When Fe3F10 (space group P-1) is calculated with DFT-PBE, the magnetic moment per atom is 0.31 μB per atom.

When As4MgMn5 (space group P-4m2) is calculated with DFT-r2SCAN (remark: the magnetic order is undecided), the magnetic moment per atom is 0.00 μB per atom.

When BeHF (space group Cmcm) is calculated with r2SCAN+rVV10, the magnetic moment per atom is 0.00 μB per atom.

When As2K2S6Sn (space group P-3) is calculated with DFT-r2SCAN, the magnetic moment per atom is 0.00 μB per atom.

We ran r2SCAN+D4 on Bi2INO (space group Cccm) and found that its magnetic moment per atom is 0.00 μB per atom.

When BCoMo (space group P-62m) is calculated with DFT-r2SCAN, the magnetic moment per atom is 0.00 μB per atom.

When H3PS (space group P-1) is calculated with r2SCAN+D4, the magnetic moment per atom is 0.00 μB per atom.

We ran DFT-r2SCAN on CoCuMnO4 (space group Imma) and found that its magnetic moment per atom is 0.43 μB per atom.

When Co2Y (space group P6/mmm) is calculated with DFT-r2SCAN, the magnetic moment per atom is 0.00 μB per atom. When Co2Y (amorphous) is measured, the saturation moment per atom is 1.07 μB (approximate, moment per Co atom).

We ran DFT-r2SCAN on As3Ga2Mn (space group Imm2) and found that its magnetic moment per atom is 0.67 μB per atom.

We ran r2SCAN+rVV10 on AsBaK (space group P4/nmm) and found that its magnetic moment per atom is 0.00 μB per atom.

When CdO4V2 (space group I41/a) is calculated with r2SCAN+U, the magnetic moment per atom is 0.00 μB per atom.